HSEsol predicts that ordered Cs0.5Na0.5F [R-3m] has a calculated smallest direct gap of 7.283 eV. HSE06@PBE gives the aluminum oxide(010) surface [Pnnm] (14.6 Å film) a calculated smallest direct gap of 4.944 eV. Experimentally, bulk Al2O3 (α (sapphire), R-3c) has a band gap of 8.8 eV.